a free-standing (101) film of 8 cation layers cut from polar orthorhombic (Pca21) ZrO2, polar axis c, 1×2 cell, with 1 × (F⁻ added on the positive face and O replaced by F on the negative face) per 74 Å² cell
functional: r2SCAN+rVV10
remark: not checked against measurements
ECoN in cation layer 7 (numbered from the positive face of the polarization): 6.3
ECoN in cation layer 8 (numbered from the positive face of the polarization): 5.2

free-standing HfO2 slab (parent phase: polar orthorhombic Pca21, orientation: (011), cation layers: 8), polar axis [001], coverage of 1 H2O per 37 Å² on each face, with 1 H⁺ per 37 Å² shifted from the positive face to the negative face
functional: r2SCAN+rVV10
remark: not checked against measurements
ECoN in cation layer 7 (numbered from the positive face of the polarization): 6.7
ECoN in cation layer 8 (numbered from the positive face of the polarization): 5.8

free-standing Hf0.5Zr0.5O2 slab (parent phase: polar orthorhombic Pca21, orientation: (011), cation layers: 8), polar axis c, Hf and Zr in alternate planes, at -1.5% biaxial strain, bare, faces named by its polarization as cut
functional: r2SCAN+rVV10
remark: not checked against measurements; the film left that phase as it relaxed, and what it became depends on the search
ECoN in cation layer 7 (numbered from the positive face of the polarization): 6.6
ECoN in cation layer 8 (numbered from the positive face of the polarization): 5.7